Computed values

Task: estimate the r2SCAN result for Ga5Zr3 in Cmcm, No. 63.
Answer: density 7.28 g cm⁻³, energy relative to competing phases -4 meV atom⁻¹, crystal binding energy relative to isolated atoms 4.58 eV per atom and N(EF) 0.34 per eV per atom

Q: What does r2SCAN give for Ta3W on amorphous ZrO2 (remark: a learned potential made the glass; this method failed a lab check: effective work function on HfO₂)?
A: The gate electrode EWF is 3.91 eV.

Task: estimate the r2SCAN+rVV10 result for Nb(100) on top of NdOBr(001).
Answer: shortest film–substrate distance 2.75 Å and interface dipole potential 0.519 eV

Task: estimate the r2SCAN result for Tc3Zr on amorphous Al2O3 (remark: a learned potential made the glass; this method failed a lab check: effective work function on HfO₂).
Answer: gate electrode EWF 4.03 eV

Task: estimate the r2SCAN+rVV10 result for cubic PbTiO3(110) on top of BaSnO3(110), lattice match 3.
Answer: work of separation 2.91 J m⁻², shortest film–substrate distance 2.10 Å and interface dipole potential -0.507 eV

Task: estimate the r2SCAN result for Ba2HfTiO6 in P4mm.
Answer: ΔEf -3.55 eV per atom

Task: estimate the r2SCAN+rVV10 result for W5Si3(100) on top of BaAgSb(10-10).
Answer: shortest film–substrate distance 2.64 Å and interface dipole potential 0.991 eV

Task: estimate the r2SCAN+rVV10 with HSE06 band edges result for the XeF4(10-2)/cubic GaN(110) interface.
Answer: valence band discontinuity ΔEv (positive if higher in XeF4) -1.11 eV and conduction band discontinuity ΔEc (positive if higher in XeF4) 0.536 eV

Q: What does r2SCAN+rVV10 give for AlNbO4(001) on top of InGaAs2(001) [zincblende (100)]?
A: The work of separation is 0.478 J m⁻², the shortest film–substrate distance is 2.02 Å and the interface dipole potential is -0.766 eV.

Q: What does r2SCAN give for a (0001)-oriented GaAuZr surface in P-6m2, No. 187?
A: The WF is 2.90 eV.

Task: estimate the r2SCAN+rVV10 result for TmTl(111) on top of FeSn2(110).
Answer: work of separation 2.40 J m⁻², shortest film–substrate distance 2.91 Å and junction contact potential -1.43 eV

Task: estimate the r2SCAN+rVV10 result for a Pd(111) contact to phosphorene monolayer (remark: the sheet didn't stay whole).
Answer: unrelaxed work of separation W_sep 2.84 J m⁻², interlayer spacing at the contact 1.96 Å, contact work function 5.35 eV and vacuum level shift on adding the 2D layer -0.774 eV

Task: estimate the r2SCAN+rVV10 with HSE06 band edges result for Cmcm AgCuS(010) on P4/nmm BaHfN2(001).
Answer: valence band discontinuity ΔEv (positive if higher in AgCuS) -0.522 eV and conduction band discontinuity ΔEc (positive if higher in AgCuS) -1.54 eV

Task: estimate the r2SCAN result for NiSb2O6 in P42/mnm.
Answer: density 6.60 g cm⁻³, energy relative to competing phases -131 meV atom⁻¹ and crystal binding energy relative to isolated atoms 4.50 eV per atom

Q: What does r2SCAN+rVV10 with HSE06 band edges give for I4/mmm Ca2ZnN2(001) on Fm-3m KBr(100)?
A: The valence band discontinuity ΔEv (positive if higher in Ca2ZnN2) is 3.91 eV and the conduction band discontinuity ΔEc (positive if higher in Ca2ZnN2) is -0.00952 eV.

Q: What does r2SCAN+rVV10 with HSE06 band edges give for the hexagonal MoS2(0001)/CaF2(111) interface?
A: The valence band discontinuity ΔEv (positive if higher in MoS2) is 3.85 eV and the conduction band discontinuity ΔEc (positive if higher in MoS2) is -4.20 eV.